B1 SiC / PET-OMAD-S (machine-learned potential) / energy relative to the zinc blende structure 659.7 meV/atom
wurtzite ZnSe / DFT (PBEsol) / energy relative to the zinc blende structure 4.56 meV/atom